IrO2 (space group No. 136), silicon dopant on an oxygen site / RPBE on r2SCAN geometries (remark: not checked against measurements) / E_sol(Si) vs. bulk Si and O2: 2.87 eV
perovskite (CaTiO3)_8 containing 1 Ca-site La and 1 Ti-site Sc, one quasirandom arrangement, vanishing stress tensor, sp. gr. P1, pseudocubic directions labeled so that a ≤ b ≤ c / r2SCAN+rVV10 (remark: not checked against measurements; the perovskite cell's tilts and polarity may come from its cation order) / ⟨B–X–B⟩ angle (B = octahedral cation, X = bridging anion): 153.9 deg / largest cell-angle deviation Δθ_max from 90°: 1.0 deg
Al_Ga near the a-Al2O3/a-InGa3Zn2O8 interface, 2.1 Å into the amorphous InGa3Zn2O8 from interface 1, at a site bonded to 4 O, Fermi level at the VBM of amorphous InGa3Zn2O8, against fcc Al and α-Ga / HSE06 (remark: one site in one model; a hybrid's energy for a metal is a doubtful reference; not checked against measurements) / formation energy of the defect with charge q = 0: -2.69 eV
zinc-blende GaAs (space group F-43m), He migration by the interstitial mechanism, path: the lowest for long-range travel, charge 0 / PBEsol (remark: the same calculation in r2SCAN missed its lab check) / lowest principal component of the activation elastic dipole tensor, transition state minus the orientation average of the ground state (positive if the crystal expands): -1.8 eV / intermediate principal value of the saddle-point elastic dipole tensor relative to the orientation-averaged ground state (positive = expansive): 2.7 eV / largest eigenvalue of ΔPij = Pij(saddle) − ⟨Pij(ground state)⟩ averaged over orientations (positive for lattice expansion): 2.7 eV
low-cristobalite SiO2(101) (single-silanol coverage: 4.9 nm⁻²), band of the symmetric Ga-C stretch of CH3 bonded to Ga (mixed with the Ga-O stretch of O bonded to Ga and Si; motion of the slab's own bonds; 2 modes per cell) at the reacting site after the step O-SiMe3* + GaMe3 → O-GaMe2* + SiMe4 (earlier: SiMe3(NMe2) binds at O-H and loses NMe2 as HNMe2), lateral cell size 1.6 nm² / r2SCAN+rVV10 (remark: such values missed their lab check in r2SCAN+rVV10; the product may have lower forms; less sure, as it couples to atoms that were held) / harmonic freq. (intensity-weighted avg.): 552 cm⁻¹ / harmonic wavenumber ν̃ of the deuterated analogue (D instead of H): 519 cm⁻¹
zircon-type ZrSiO4, lanthanum dopant on a zirconium site next to a phosphorus dopant on a silicon site, in the q = 0 charge state / r2SCAN / average Bader charge of 2 O atoms 1.4 Å from the defect center: -1.50 e / QTAIM charge of a single O atom 2.5 Å away from the defect centre: -1.49 e / QTAIM charge of a single O atom 2.6 Å away from the defect centre: -1.49 e / average Bader charge of 2 O atoms 2.8 Å from the defect center: -1.49 e / average Bader charge of 2 O atoms 3.0 Å from the defect center: -1.49 e / average Bader charge of 2 O atoms 3.8 Å from the defect center: -1.50 e
hydroxylated h-La2O3(0001) (10.0 OH nm⁻²), band of the bend of OH bonded to two La (the highest in wavenumber of 3 such; one mode per cell) at the reacting site before the step O-H* + MoO2Cl2 → O-MoO2Cl* + HCl, lateral cell size 1.2 nm² / rev-vdW-DF2 (remark: not checked against measurements; one of several forms of this termination) / surface-normal component of the infrared intensity per cell: 1.3 km/mol
Al3Hf (space group I4/mmm), free-standing 0.23 nm thick (112) film, D022 structure, 1 atomic layer, 300 K, current along [1-10] / r2SCAN (remark: not checked against measurements; the relaxation wasn't fully converged; magnetic here, unlike the bulk, perhaps spuriously; functionals differ widely on its moments) / ballistic conductance normalised to width: 1.66 G₀/nm / Sharvin conductance per unit cross section GSh/A: 0.546 ×10¹⁵ S/m² / ratio of ballistic conductance per cross-sectional area to that of the bulk: 1.17 / bulk-normalized conductivity (CRTA, same τ as bulk): 0.518 / ratio of majority-spin to total ballistic conductance: 63 %
amorphous Ga-Zn oxide (Ga:Zn = 1:1), O atom (bonded to 1 Ga and 2 Zn; 3.86 Å from the defect) at interstitial H (charge +1; as a hydroxyl; nearest metals Zn at 2.3 Å, Zn at 2.3 Å, Ga at 2.4 Å, Zn at 2.5 Å and Ga at 3.0 Å) / r2SCAN (remark: such values missed their lab check; a learned potential made the glass) / ¹⁷O quadrupolar coupling constant C_Q: 3.80 MHz / ηQ: 0.41
Si40O70 model of amorphous SiOₓ with x = 1.75, reaction Si-Si + HBr → Si-Br + H-Si of one molecule with one Si-Si bond, cleaving one typical 2.35 Å bond, attacked Si center with 3 O and 1 Si ligands, leaving Si with 3 O and 1 Si, angles to the bond at the leaving atom 106°, 109° and 117° / r2SCAN+rVV10 (remark: this method missed its lab check on reaction energies; the glass is a bond-switching model; other bonds change too) / energy of the product minus that of the free molecule plus the empty glass: 0.91 eV
monoclinic HfO2 (space group P21/c), Tc on Hf's site, charge -2, spin 1/2, about C1 symmetry, nucleus: O with 3 Hf at 2.08 to 2.12 Å, 2.66 Å from the atom with the most spin / HSE06 / local p-channel spin population (PAW-sphere projection): 0.025 electrons
ZrC (space group No. 225), fluorine trapped by the carbon vacancy / r2SCAN+rVV10 on rescaled r2SCAN geometries (remark: not checked against measurements) / log₁₀ cv for 50% F trapping at 100 °C (cv in vacancies per host atom): -57.7 / log₁₀ cv for 50% F trapping at 400 °C (cv in vacancies per host atom): -31.6 / log₁₀ cv for 50% F trapping at 800 °C (cv in vacancies per host atom): -19.4